Simulation summary

Within r²SCAN on r²SCAN+rVV10 geometries, a surface Ir atom (bonded to 9 Ir, and to O of the adsorbate; 1.2 Å below the adsorbate-free surface's top heavy atom) beside intact adsorbed acetylacetone (enol) on 0.25 ML O(fcc)/Ir(111)-(2×2) (coverage 0.98 per nm²) (remark: a bond of the surface opens) is found to have a ground-state QTAIM charge of Ir of 0.19 e and a QTAIM charge of Ir in the presence of the core hole, including the hole's charge of 0.02 e.